DFT results

Formula, Space group, System, Functional, Remark, Result
"Si0.5Ge0.5(100) terminated with OH on the Si and H on the Ge of every mixed Si–Ge dimer, in an alternating arrangement along the row", -, "recoil ejection of GeH from the surface, GeH launched as a whole along the outward normal, its Ge having 3 bonds to surface Si and lying 2.14 Å below the outermost atom, 1.22 nm² surface cell, T = 0 K", RPBE on r2SCAN geometries, not checked against measurements, ΔE for removal of neutral GeH to infinity (all atoms frozen) 5.36 eV
"lithium- and scandium-codoped wurtzite ZnO, with 4.17% and 4.17% of cation sites occupied, respectively", -, "zero external stress, single Zn44Li2Sc2O48 SQS cell, concerted ferroelectric switching via layered hexagonal geometry", DFT (r2SCAN), the same calculation in r2SCAN+rVV10 missed its lab check; real films switch at far lower fields, "intrinsic E_c from the steepest slope of the path (forward) 14.8 MV/cm; E_c (intrinsic, max. path slope, backward) 14.2 MV/cm"
the reaction SiH2I2* → SiH2I* + I* on Si-terminated TaSi2(10-12) precovered with 11.8 Si per nm², -, 1.53 nm² cell, harmonic transition-state theory on RPBE//rev-vdW-DF2, -, base-10 logarithm of the per-site reverse rate constant in s⁻¹ at 300 °C and unit coverages -4.9; log10 of the reaction probability per incident gas molecule at 300 °C -13.2
a-In-Zn-O (cation ratio In:Zn = 5:1), -, "O atom (bonded to 4 In at 2.11 to 2.33 Å), quenched structure 6, no defects", LAK on r2SCAN geometries, such values missed their lab check; a learned potential made the glass, ¹⁷O quadrupole coupling C_Q (eQV_zz/h) 2.29 MHz
elementary step Ta(CH3O)(NH2)* → Ta(CH3O)(NH)* + H* on the N-terminated (10-11) surface of ε-phase TaN, -, -, harmonic transition-state theory on r2SCAN+rVV10//rev-vdW-DF2, "the same calculation in rev-vdW-DF2 missed its lab check on barriers; the barrier may be too low, as DFT didn't follow the whole path", decadic logarithm of the forward rate coefficient in s⁻¹ at 200 °C 4.6; decadic logarithm of the forward rate coefficient in s⁻¹ at 300 °C 6.0; decadic logarithm of the forward rate coefficient in s⁻¹ at 400 °C 7.1; base-10 logarithm of the per-site reverse rate constant in s⁻¹ at 300 °C and unit coverages -4.1
monoclinic hafnium(IV) oxide, -, "pair made of a scandium substitutional on hafnium and an yttrium substitutional on hafnium (Sc(Hf)–Y(Hf)), charge -1, spin 1/2, about C1 symmetry, nucleus: O with 1 Sc at 2.15 Å and 2 Hf at 2.17 to 2.22 Å, with the most spin", PBEsol on HSE06 geometries, this charge is never the stable one, ¹⁷O A_iso -18.2 MHz; electron–nuclear dipolar coupling constant T for ¹⁷O (A∥ = A_iso + 2T) -71.4 MHz; e²qQ/h for ¹⁷O -7.68 MHz; local spin population from Voronoi analysis 0.488 electrons
"amorphous SiOCN (hydrogen content 11 at.%, cell composition Si40O40N18C10H14)", -, "reaction Si-C + HCl → Si-Cl + H-C of one molecule with one Si-C bond, representative Si–C bond (1.88 Å) at an Si with 2 O, 1 N and 1 C neighbours, the leaving C having 4 Si neighbours at 105°, 111° and 122° to it", r2SCAN on r2SCAN+rVV10 geometries, the same calculation in r2SCAN+rVV10 missed its lab check on reaction energies; the glass is a bond-switching model, E(product) − E(empty glass) − E(free molecule) 0.75 eV
θ-aluminum(III) oxide, "C2/m, No. 12", "aluminum monovacancy (V(Al)), at the Al site with 4 O neighbors (average distance 1.77 Å), spin moment 2 μB in the +1 charge state and 3 μB in the 0 charge state", hybrid DFT (HSE06), the spin is unsure; such values missed their lab check, "reorganization energy in charge state +1, from the optimized geometry of charge state 0 1.32 eV"
bilayer of GaSe-type GaInS2 (S-In-Ga-S from the bottom) on SnS2 with its upper layer shifted 5/6 of the cell's long diagonal from AbC CaaC stacking, -, "bottom-to-top lettering, capital letters mark anions, one common strained lattice for all layers, AbC AbbA registry at 1/3", r2SCAN+rVV10, not checked against measurements, "energy relative to AbC AbbA stacking 42.27 meV per unit cell; interlayer gap Δz between the interfacial atomic planes 3.461 Å; out-of-plane potential difference (top minus bottom, in vacuum) 419.4 mV"
β-Ga2O3, C2/m, "C on O's site next to a vacancy of O, on the O site with 3 Ga neighbours at a mean 1.91 Å and the O site with 4 Ga neighbours at a mean 2.01 Å, net spin 1 μB at charge +1 and 0 μB at charge 0, in a metastable form at charge +1", HISS, one charge is never the lowest (negative U); this method missed its lab check, transition level ε(+/0) measured from the VBM 3.03 eV; transition level ε(+/0) measured down from the CBM 2.36 eV
Sb_Si at the coincidence-site-lattice interface between Si-terminated NiSi2(111) and O-terminated α-quartz SiO2(0001), -, "Si replaced by a solute atom 2.1 Å from the interface, coverage one solute per 0.88 nm², 7 and 4 surface cells matched, relative rotation 19.1°, SiO2 strained 2.4% and 2.4%", DFT (r2SCAN), "not checked against measurements; an idealized interface, with no sites tried inside the SiO2; the partner has distorted", "solute segregation energy, referenced to a substitutional site in bulk NiSi2 (negative values favour segregation) -1.49 eV"
aluminium nitride (AlN), -, "pair made of a boron substitutional on aluminum and a scandium substitutional on aluminum (B(Al)–Sc(Al)), charge 0, atom: B with 4 N at 1.62 to 1.72 Å, part of the defect", PBEsol ΔSCF on r2SCAN geometries, "such values missed their lab check, which had only other elements", B 1s core-level shift with respect to B_Al in the 0 charge state -0.08 eV
one H atom captured in an O vacancy in a-GaSnZnO_x (Ga:Sn:Zn = 1:2:4), -, "n-type limit (E_F at the CBM), references ½O2 and ½H2", HISS, a learned potential made the glass; not checked against measurements, standard deviation of the defect formation energy across sites (q = +1) 0.46 eV
interstitial H near the interface of SiO2 on Si(001) (model 3), -, "1.3 Å into the amorphous SiO2 from interface 1, bonded to 1 Si at charge +1, bonded to 1 Si at charge -1", hybrid DFT (HSE06), one site in one model; shallow levels aren't counted, most stable charge state over the full Si bandgap 1 e
surplus Ir atom in BPSG with three B and two P atoms per 14 Si atoms, -, "q = +1, ensemble mean over amorphous models, lowest-energy site in each", DFT (r2SCAN), this method missed its lab check; the glass is a bond-switching model, "d_min(Ir–X), X = any neighbouring atom 2.04 Å"
GaN(10-10) with coadsorbed OH (one on each surface Ga) and H (one on each surface N), -, "etch step *Ga + *NH + HF(g) + HF(g) → *Ga-F + *NH-H + HF(g) (HF splitting its H-F bond over Ga and NH, with a second HF as the proton's relay), 0.99 nm² supercell", r2SCAN+rVV10, -, equilibrium length of the product's new Ga-F bond 1.87 Å; equilibrium length of the product's new N-H bond 1.03 Å